The (100) surface of Al5P2As3 [C2] (13.3 Å film) was studied in HSE06, where its EA equals 4.44 eV.